Simulation summary

transition-state theory on rev-vdW-DF2//r2SCAN+rVV10 (no better than guessing on published processes) predicts that the initial uptake of isopropoxodimethylaluminium with no inhibitor on bare Cu(111) versus amorphous Si3N4 with 4.3 NH2 and 4.3 NH per nm² (precursor at 10 Pa) (remark: this method missed its lab check on sticking probabilities; first steps on ideal surfaces, not a film's selectivity; one patch of a glass that a learned potential made; the slab has a lower form; this approach missed its lab check on selectivity; uptake on Cu(111) may be too high) has a log10[uptake rate on Cu(111) / uptake rate on Si<sub>3</sub>N<sub>4</sub>] at 150 °C of -0.4.